First-principles data

## amorphous InGaZnO4 cooled from the melt at 3 K/ps, O atom (neighbours Ga at 1.82 Å (which has 4 O), Ga at 1.88 Å (4 O), In at 2.22 Å (6 O); 1.54 Å from the defect) at an O vacancy with one H 4.4 Å away (charge +1; as H on metal; the missing O was bonded to 2 Ga and 1 Zn; the metals nearest to the vacant site are Ga at 1.8 Å, Ga at 2.0 Å, Zn at 2.7 Å, Zn at 2.9 Å and Zn at 3.2 Å)
DFT-r2SCAN results
remark: not checked against measurements; a learned potential made the glass; without the cell's charged background, about 0.2 eV higher per unit of positive charge; with the core hole its sign may differ
O 1s binding energy shift in the initial-state approximation, relative to the O mean in the pristine film: 0.51 eV
initial-state O 1s core-level shift (CLS) from the same atom's binding energy in the pristine structure: 1.23 eV